crystal; symmetry; system; theory; remark; γ_surf [J m-2]
Ta3N; R-3c; (20-25) surface; r2SCAN meta-GGA; -; 2.8
NbOV₃; P4/mmm; (101) facet; DFT (PBEsol); -; 2.7
Ga₅Te₈Tl; I4̄m2; (211) facet; r²SCAN+rVV10; may be polar; 0.4
LuO₆TaTi; Pnc2; (011) facet; r2SCAN meta-GGA; -; 1.3
Y2Bi12O14(TeO3)4Te2S; Fmm2; (100) surface; r²SCAN+rVV10; -; 0.2
ZrTe; P-6m2; (10-11) surface; r2SCAN meta-GGA; -; 1.1
KTe₄Y; P4/nbm; (111) facet; r²SCAN+rVV10; -; 0.5
Ga₄InS₅; Pnnm; (210) facet; r²SCAN+rVV10; may be polar; 0.6
chalcopyrite MgP₂Sn; -; (102) facet; r2SCAN meta-GGA; -; 0.8
BiScTe₃; C2/c; (221̄) facet; r²SCAN+D4; -; 0.3
Li₆Mg₂Si₃Te₁₂Zn; I4̄; (105) facet; r2SCAN meta-GGA; may be polar; 0.4
Cs₂STe₂; Pnma; (201) facet; r²SCAN+rVV10; -; 0.2
ZrNb7; P4/mmm; (104) surface; r2SCAN meta-GGA; -; 2.1
NaO₃Ta; R3̄c; (112̄6) facet; r2SCAN meta-GGA; -; 1.3
Hf6CN; P-31c; (11-23) surface; r2SCAN meta-GGA; -; 2.2
AgGaMg; Pnma; (100) facet; r2SCAN meta-GGA; -; 0.8
As₂LaO₂Ru₂Th; P4mm; (103) facet; r2SCAN meta-GGA; -; 1.4
CsS₃Sn₂Tl; C2; (311̄) facet; r²SCAN+rVV10; -; 0.3
B₄OSc₃; Imm2; (001) facet; r2SCAN meta-GGA; -; 0.8
HfSnTe₃; Fddd; (110) facet; r2SCAN meta-GGA; -; 0.2
Au₃O₁₁Ta₃Ti; R3̄c; (112̄6) facet; r2SCAN meta-GGA; -; 1.0
Cl₃NaSn; R3c; (011̄2) facet, alternative termination; r²SCAN+rVV10; -; 0.2
Si16BC14N; P1; (010) surface; r2SCAN meta-GGA; may be polar; 3.0
YCrTeO6; P-31c; (10-13) surface; r²SCAN+U; may be polar; 1.4